{"formula": "GeSi4", "sg": "C2/m", "xc": "PBE", "shortest distance between non-H atoms [Å]": 2.369}
{"formula": "CaO6SrTi2", "sg": "Fm-3m", "xc": "HSEsol", "calculated energy gap [eV]": 3.33}
{"formula": "hexagonal rhenium diboride", "sg": "P6_3/mmc", "case": "(10-10) surface plane, slab thickness = 10.0 Å", "xc": "PBE", "work function [eV]": 4.63}
{"formula": "PdRuSi4", "sg": "R-3m", "case": "neutral Si on the Ru site (Si_Ru), relative to the pure elements, supercell of 24 atoms", "xc": "LDA", "remark": "doubtful: it includes the strain energy of another functional's geometry", "E_form [eV]": 1.60}